(100)-oriented CeRuSi$_{3}$ surface [I4mm, tetragonal], 6.2 Å slab by GGA-PBEsol -> workfunction 4.14 eV
ZnInAsTe [R3m], (11-20) surface, 6.4 Å film by PET-OMat-S (machine-learned potential) -> E$_{surf}$ 0.38 J/m²
(100)-oriented Ta$_{8}$Sn surface [I4/mmm, tetragonal], 19.6 Å slab by r²SCAN -> average nearest-neighbor distance ⟨d$_{NN}$⟩ 2.812 Å, height difference between the highest and lowest nuclei in the film 17.84 Å, shortest interatomic distance 2.663 Å
(010)-oriented Na$_{2}$TlAs surface [P2$_{1}$/m, monoclinic], 9.1 Å slab by r²SCAN -> E$_{surf}$ 0.42 J/m²
Fe$_{4}$Ni$_{5}$, (100)-oriented film, film thickness ~11 Å, {110}-oriented with respect to the parent cubic axes, Mn in place of the outermost Fe by HISS -> theoretical energy band gap 0.00 eV
(101)-oriented tetragonal scheelite bismuth vanadate surface, 4.7 Å slab by DFT-LDA (remark: doubtful: it includes the strain energy of another functional's geometry) -> E$_{surf}$ 0.54 J/m²
V8Au [I4/mmm] by GGA-PBEsol -> near-Fermi-level density of states (DOS, window half-width ≈ 0.2 eV) 0.988 states/eV per atom, shear modulus (VRH average) 70.09 GPa, isotropic Young's modulus in the Voigt–Reuss–Hill (VRH) scheme 188.5 GPa, C$_{11}$ 298.6 GPa, C$_{12}$ 158.9 GPa, C$_{13}$ 151.6 GPa
Mg$_{2}$Cd$_{3}$Zn$_{3}$O$_{8}$ [Pm, monoclinic] by GW (G0W0 from r2SCAN) -> theoretical largest spacing between adjacent energy levels near the Fermi level 1.765 eV, theoretical energy separation between the highest filled and lowest empty states 1.765 eV